Within DFT (r2SCAN), chalcopyrite AgGaSe2 (space group I-42d) is found to have a ρ of 5.60 g/cm^3, an energy relative to the most stable decomposition products of -40 meV/atom and a cohesive energy of 3.23 eV/atom. In the lab, it shows a density of 5.84 g/cm³ (chalcopyrite, X-ray) and a cohesive energy of 3.651 eV per atom (mass spectrometry).
Within DFT (r2SCAN), BaCu2S2 (space group P-3m1) is found to have a ρ of 5.44 g/cm^3 and a cohesive energy of 4.18 eV/atom.
Within r²SCAN+U, CeNiTeO6 (space group P42nm) is found to have a ρ of 6.17 g/cm^3 and an energy relative to the most stable decomposition products of 75 meV/atom.
Within HSEsol, MoBe16Sn7Ge8As32 (space group P-4) is found to have a ρ of 5.13 g/cm^3 and an energy relative to the most stable decomposition products of 47 meV/atom.
CuPtAsS2 (space group Cmc21) was studied in DFT (r2SCAN), where its ρ equals 7.55 g/cm^3, its energy relative to the most stable decomposition products equals -46 meV/atom, its cohesive energy equals 4.15 eV/atom and its DOS(EF) equals 0.04 per eV per atom. Measurements on CuPtAsS2 (daomanite, Ama2) find a density of 7.57 g/cm³.
MgZrAl2 intermetallic (space group P4/mmm) was studied in DFT (r2SCAN), where its ρ equals 3.84 g/cm^3, its energy relative to the most stable decomposition products equals 53 meV/atom, its cohesive energy equals 4.05 eV/atom and its DOS(EF) equals 0.27 per eV per atom.
Within r²SCAN+rVV10, Hg3Cd8MnTe12 (space group P1) is found to have a ρ of 6.22 g/cm^3, an energy relative to the most stable decomposition products of 7 meV/atom and a cohesive energy of 2.36 eV/atom.
Within rev-vdW-DF2, the niobium selenide Nb5Se2 (space group I4/mmm) is found to have a ρ of 7.87 g/cm^3, an energy relative to the most stable decomposition products of 16 meV/atom and a DOS(EF) of 0.78 per eV per atom.
Pd13Zn3 intermetallic (space group Amm2) was studied in DFT (r2SCAN), where its ρ equals 11.18 g/cm^3, its energy relative to the most stable decomposition products equals 15 meV/atom, its cohesive energy equals 3.86 eV/atom and its DOS(EF) equals 0.94 per eV per atom.
the bismuth scandium sulfide BiSc6S4 (space group Cmcm) was studied in r²SCAN+rVV10, where its ρ equals 4.70 g/cm^3, its energy relative to the most stable decomposition products equals 18 meV/atom and its cohesive energy equals 5.39 eV/atom.
the calcium palladium silicide Ca2PdSi (space group P21/m) was studied in DFT (r2SCAN), where its ρ equals 3.61 g/cm^3, its energy relative to the most stable decomposition products equals 51 meV/atom, its cohesive energy equals 3.91 eV/atom and its DOS(EF) equals 0.28 per eV per atom.
the zinc molybdenum oxide Zn35MoO36 (space group P3m1) was studied in r²SCANh, where its ρ equals 5.74 g/cm^3 and its energy relative to the most stable decomposition products equals 44 meV/atom.
Within DFT (r2SCAN), the lanthanum manganese iron silicide La2Mn3FeSi4 (space group P-4m2) is found to have a ρ of 5.65 g/cm^3, an energy relative to the most stable decomposition products of 12 meV/atom, a cohesive energy of 4.68 eV/atom and a DOS(EF) of 0.27 per eV per atom.
Within DFT (r2SCAN), the cesium rhodium oxide Cs4RhO5 (space group I4) is found to have a ρ of 5.17 g/cm^3, an energy relative to the most stable decomposition products of 26 meV/atom and a cohesive energy of 3.43 eV/atom.
Within DFT (r2SCAN), zinc-blende GaAs (space group F-43m) is found to have a ρ of 5.28 g/cm^3, an energy relative to the most stable decomposition products of -454 meV/atom and a cohesive energy of 3.31 eV/atom. In the lab, it shows a density of 5.32 g/cm³ (zincblende, 300 K) and a cohesive energy of 146 kcal/mol (ZnS type, atomization enthalpy at 298 K, thermochemical cycle).
Mg2InSbN4 (space group Pc) was studied in DFT (r2SCAN), where its ρ equals 5.07 g/cm^3, its energy relative to the most stable decomposition products equals 8 meV/atom and its cohesive energy equals 3.88 eV/atom.
Within DFT (r2SCAN), the scandium titanium nitride ScTi4N5 (space group C2/m) is found to have a ρ of 5.19 g/cm^3, a cohesive energy of 6.66 eV/atom and a DOS(EF) of 0.355 per eV per atom.
SrGeO3 (space group P-1) was studied in DFT (r2SCAN), where its ρ equals 4.57 g/cm^3, its energy relative to the most stable decomposition products equals -36 meV/atom and its cohesive energy equals 5.36 eV/atom. In experiments on SrGeO3 (triclinic, P-1), the density is 4.47 g/cm³ (direct density measurement).
perovskite CaSnO3 was studied in r²SCAN+rVV10, where its ρ equals 5.60 g/cm^3, its energy relative to the most stable decomposition products equals -31 meV/atom and its cohesive energy equals 5.42 eV/atom. When it is measured, the density is 5.572 g/cm³ (perovskite type, X-ray cell volume).
Within DFT (r2SCAN), Sc16Ge15MoO56 (space group R-3m) is found to have a ρ of 5.20 g/cm^3, an energy relative to the most stable decomposition products of 17 meV/atom and a cohesive energy of 6.03 eV/atom.
the thorium ruthenium telluride Th3RuTe2 (space group C2/m) was studied in r²SCAN+rVV10, where its ρ equals 9.61 g/cm^3, its energy relative to the most stable decomposition products equals -3 meV/atom, its cohesive energy equals 6.22 eV/atom and its DOS(EF) equals 0.70 per eV per atom.
the sodium indium tin selenide NaInSnSe4 (space group I-4) was studied in r²SCAN+rVV10, where its ρ equals 4.41 g/cm^3, its energy relative to the most stable decomposition products equals 49 meV/atom and its cohesive energy equals 3.28 eV/atom.
the lutetium manganese silicide LuMn2Si2 (space group I4/mmm) was studied in DFT (r2SCAN), where its ρ equals 7.44 g/cm^3, its energy relative to the most stable decomposition products equals -49 meV/atom, its cohesive energy equals 4.63 eV/atom and its DOS(EF) equals 0.37 per eV per atom.
Within r²SCAN+rVV10, Ni3Cu7 intermetallic (space group R-3m) is found to have a ρ of 9.37 g/cm^3, an energy relative to the most stable decomposition products of 12 meV/atom, a cohesive energy of 4.35 eV/atom and a DOS(EF) of 0.48 per eV per atom.